First-principles data

- zircon-type HfSiO₄, Ti substituting for Hf next to a vacancy on the Si sublattice, charge -3, spin 1/2, about Cs symmetry, nucleus: Hf with 8 O at 1.92 to 2.36 Å, 4.5 Å from the atom with the most spin: HSE06 hybrid DFT (remark: the isotropic part lacks core polarization) principal component of A(¹⁷⁷Hf) with the smallest absolute value 4.13 MHz, ¹⁷⁷Hf A-tensor eigenvalue of intermediate magnitude 4.21 MHz, ¹⁷⁷Hf A-tensor eigenvalue of largest magnitude 5.83 MHz
- ferroelectric orthorhombic HfO₂, La substituting for Hf next to Ta substituting for Hf, charge -3, spin 1/2, about C1 symmetry, nucleus: Hf with 7 O at 2.07 to 2.50 Å, 3.05 Å from the atom with the most spin: HSE06 hybrid DFT (remark: hardly checked against measurements for such a metal; the electron may be partly the host's own; the isotropic part lacks core polarization) principal component of A(¹⁷⁷Hf) with the smallest absolute value 23.6 MHz, ¹⁷⁷Hf A-tensor eigenvalue of intermediate magnitude 28.1 MHz, ¹⁷⁷Hf A-tensor eigenvalue of largest magnitude 38.8 MHz
- ordered Hf₀.₅Zr₀.₅O₂ (space group Pc, no. 7), C substituting for O next to Si substituting for Hf, polar orthorhombic phase, Hf and Zr in alternate (001) planes, charge +1, spin 1/2, on the O site with 2 Hf and 1 Zr at a mean 2.11 Å, about C1 symmetry, nucleus: Hf with 7 O at 2.09 to 2.24 Å, 3.11 Å from the atom with the most spin: HSE06 hybrid DFT (remark: the isotropic part lacks core polarization) principal component of A(¹⁷⁷Hf) with the smallest absolute value 22.5 MHz, ¹⁷⁷Hf A-tensor eigenvalue of intermediate magnitude 22.6 MHz, ¹⁷⁷Hf A-tensor eigenvalue of largest magnitude 26.5 MHz
- wurtzite AlN (space group P63mc), Hf on Al's site next to a vacancy of Al, charge 0, spin 1, about Cs symmetry, nucleus: Hf with 5 N at 1.95 to 2.60 Å, part of the defect, 4.3 Å from the atom with the most spin: HSE06 hybrid DFT (remark: the isotropic part lacks core polarization) principal component of A(¹⁷⁷Hf) with the smallest absolute value -0.44 MHz, ¹⁷⁷Hf A-tensor eigenvalue of intermediate magnitude -1.14 MHz, ¹⁷⁷Hf A-tensor eigenvalue of largest magnitude -1.29 MHz
- alpha-quartz SiO₂ (space group P3₂21, no. 154), Hf substituting for Si next to N substituting for O, charge +1, spin 1, about C1 symmetry, nucleus: Hf with 5 O at 1.88 to 2.86 Å and 1 N at 2.33 Å, part of the defect, 2.33 Å from the atom with the most spin: HSE06 hybrid DFT (remark: the isotropic part lacks core polarization) principal component of A(¹⁷⁷Hf) with the smallest absolute value -20.8 MHz, ¹⁷⁷Hf A-tensor eigenvalue of intermediate magnitude -20.9 MHz, ¹⁷⁷Hf A-tensor eigenvalue of largest magnitude -22.2 MHz